First-principles data

r²SCAN+rVV10 predicts that the reaction O-SiH2(NEt2)* + H2 → O-SiH3* + HNEt2 (co-reactant's ligand exchange; following O-H* + SiH2(NEt2)2 → O-SiH2(NEt2)* + HNEt2; the grafted Si is bonded to one O of the surface) on α-cristobalite SiO2(101) surface with 4.9 single silanol groups/nm² (1.63 nm² surface cell) has a highest occupied level of the slab (before the step, relative to vacuum) of -6.24 eV, a lowest unoccupied level of the slab (before the step, relative to vacuum) of -1.05 eV and a change in the cell's outward dipole (at the transition state, from the surface before the step) of -0.41 e Å. r²SCAN+rVV10 predicts that the etch step (*N)2SiF2 + H(g) → (*N)SiHF2 + *N• (H• breaking the Si-N back bond, from the Si side; once the site has reacted with 1 HF) on a-Si3N4 (4.3 F nm⁻², 4.3 NH nm⁻²) (starting coordination of one Si at the site: 2 F at 1.58, 1.58 Å + 2 N at 1.72, 1.74 Å, scissile bond 1.74 Å, A_cell = 1.16 nm²) (remark: one patch of a glass that a learned potential made; one site of one small amorphous model; the surface is metastable, as it has a lower form) has a highest occupied level of the slab (before the step, relative to vacuum) of -6.28 eV and a lowest unoccupied level of the slab (before the step, relative to vacuum) of -2.10 eV. r²SCAN+rVV10 predicts that the etch step (*Ge)(*GeH)GeF2 + HCl(g) → (*GeH)GeClF2 + *GeH (HCl breaking the Ge-Ge back bond; once the site has reacted with 1 HF) on Ge(110), with one H on each top Ge atom (1.36 nm² cell) (remark: its k-points omit Γ, so the gap may be too wide) has a highest occupied level of the slab (before the step, relative to vacuum) of -5.24 eV and a lowest unoccupied level of the slab (before the step, relative to vacuum) of -3.19 eV. r²SCAN+rVV10 predicts that the etch step (*NH)(*O)SiF2 + HF(g) → (*O)SiF3···*NH2 (HF adding across the Si-N back bond, with a neighbouring group of the surface as the proton's relay; once the site has reacted with 1 HF) on Si2N2O (amorphous, surface groups per nm²: 1.7 NH2, 3.4 OH, 3.4 NH) (at the Si initially coordinated to two F (1.58, 1.60 Å), one O (1.62 Å) and one N (1.68 Å), 1.18 nm² surface cell) (remark: one patch of a glass that a learned potential made; one site of one small amorphous model; the surface is metastable, as it has a lower form) has a highest occupied level of the slab (before the step, relative to vacuum) of -5.50 eV and a lowest unoccupied level of the slab (before the step, relative to vacuum) of -1.10 eV. r²SCAN+rVV10 gives the etch step H2O2(g) → H2O (near the surface, with no covalent bond to it) + O (on the site's own Si and its neighbour H), with the surface's Si-H (the named bond) parted (the first reaction of H2O2 near the Si-H end group's bond of (*Si)(*SiH)2SiH) on slab of Si(110) whose top-layer atoms are each capped with one H (1.25 nm² supercell) (remark: its k-points omit Γ, so the gap may be too wide) a highest occupied level of the slab (before the step, relative to vacuum) of -5.31 eV and a lowest unoccupied level of the slab (before the step, relative to vacuum) of -3.23 eV. r²SCAN+rVV10 gives the etch step *Al + *OH + HCl(g) + H2O(g) → *Al-Cl + H2O(g) + H2O(g) (HCl turning OH into H2O, with H2O as the proton's relay) on α-Al2O3(0001) covered by 5.1 terminal OH and 5.1 bridging OH groups per nm² (1.37 nm² supercell) a highest occupied level of the slab (before the step, relative to vacuum) of -7.48 eV, a lowest unoccupied level of the slab (before the step, relative to vacuum) of -1.76 eV, a highest occupied level of the slab (after the step, with any gaseous product gone, relative to vacuum) of -7.71 eV and a lowest unoccupied level of the slab (after the step, with any gaseous product gone, relative to vacuum) of -1.98 eV. r²SCAN+rVV10 predicts that the reaction AlMe2* → AlMe* + Me* (further dissociation; following AlMe3 → AlMe2* + Me*; the grafted Al is bonded to two O of the surface) on bare monoclinic HfO2(-111) (1.31 nm² surface cell) has a highest occupied level of the slab (before the step, relative to vacuum) of -6.02 eV, a lowest unoccupied level of the slab (before the step, relative to vacuum) of -2.81 eV and a change in the cell's outward dipole (at the transition state, from the surface before the step) of 0.42 e Å.